[r²SCAN+U] MoO3 [#46]: magnetic moment = 0.00 μB/atom
[r²SCAN+rVV10] HgCd2 [P63/mmc], (20-23) surface: WF = 4.12 eV
[r²SCAN+U] CdMnIn4O8 [F-43m]: formation enthalpy = -1.86 eV atom⁻¹
[r²SCAN, from the optical spectrum] NbO2 [#141]: plasma frequency of the conduction electrons = 5.03 eV
[HSE06] olivine-type SmNaGeO4 (remark: 4f levels left out): calculated smallest direct band-gap energy Eg,dir = 5.53 eV, calculated electronic band gap Eg with SOC included = 5.38 eV
[HSE06, on the structure from r²SCAN+rVV10] PtHfS4 [P2/m]: high-frequency dielectric constant (HSE06) = 8.84
[r²SCAN+rVV10] Cu5Rb3Se5 [#20], wavelength: 633, thickness: 10: minimum plasma energy over polarizations = 0.11 eV, second-largest principal plasma energy ħω_p as a fraction of the largest = 0.94, width of the transparency window above the lowest plasmon = 1.46 eV, spectral reflectance at 633 nm = 7 %, localised surface plasmon Q factor (−ε1/ε2) for 633 nm light = 0.00, lightness index L* = 30
[r²SCAN+rVV10] Ga2Ir6B [#87]: B0 = 296 GPa
[revTPSS] Fe3V [#225]: maximum local moment m_max = 2.49 Bohr magnetons, μ0M = 1.28 T, absolute DOS spin polarization at EF = 1 %, ferromagnetic stabilization energy relative to the lowest competing magnetic order = 94 meV per magnetic atom
[r²SCAN] YGdH2O2 [#129]: formation enthalpy = -2.44 eV atom⁻¹
[r²SCAN+U] beta-MnTe2O5: shear modulus μ = 29 GPa, modulus of elasticity = 74 GPa
[phonons at Γ and the response to a field (r²SCAN)] Te8Se [C2], temperature: 300, bands: hse06, carriers: holes, doping: 19: static dielectric constant εs (AMSET input) = 24.0, effective phonon energy for polar optical scattering = 12 meV
[r²SCAN] NiHfSi [#62]: magnetic moment = 0.00 μB/atom
[r²SCAN+rVV10] ThBi3Ba4O12 [#148], NM calculation: average volume per atom = 16.9 Å³/atom
[GGA-PBEsol] Sc2ZrC4 [P4/mmm]: formation enthalpy = -0.57 eV atom⁻¹
[r²SCAN] CoLaN2 [#122]: crystal density = 7.09 g/cm^3, energy above the convex hull of competing phases = 222 meV per atom, cohesion energy = 5.14 eV atom⁻¹, electronic density of states at the Fermi level N(EF) = 0.37 per eV per atom